Calculated properties

Within rev-vdW-DF2, Zn substituting for Cd (site 4 of 4) in Cd2HgTe3 (Pm) (1 in 8) (remark: doubtful: it includes the strain energy of another functional's geometry) is found to have a substitution energy of 0.01 eV.
A Sn-on-Ti substitution (SnTi) (next to 2 C and 4 N) in Ti2CN (No. 123) (site fraction 1/16) was studied in DFT (PBE), where its substitution energy equals 6.24 eV.
A P-on-C substitution (PC) (next to 2 Hf and 4 Ta) in HfTaC2 (No. 123) (site fraction 1/16) was studied in PET-OMat-S (machine-learned potential), where its substitution energy equals 1.31 eV.
A Sr-on-La substitution (SrLa) in LaN3O6 (No. 160) (site fraction 1/5) was studied in MACE-MPA-0 (machine-learned potential) (remark: doubtful: it relaxed to a cell whose proportions differ from the given one's by over 8%), where its substitution energy equals 1.35 eV.
Within r2SCAN+rVV10, a Fe-on-Al substitution (FeAl) (site 7 of 7) in Al13Os4 (No. 2) (site fraction 1/26) (remark: doubtful: it includes the strain energy of another functional's geometry) is found to have a substitution energy of 0.77 eV.
Within DFT (PBE), a Se-on-Br substitution (SeBr) in RbSn2AsBr2 (No. 187) (site fraction 1/8) (remark: doubtful) is found to have a substitution energy of 1.03 eV.
Within PBE+D3(BJ), a Mo-on-W substitution (MoW) in NbWSe4 (No. 187) (site fraction 1/4) is found to have a substitution energy of -0.39 eV.
A Te-on-Sb substitution (TeSb) in In4P2AsSb (No. 111) (site fraction 1/4) was studied in DFT (r2SCAN), where its substitution energy equals 0.16 eV.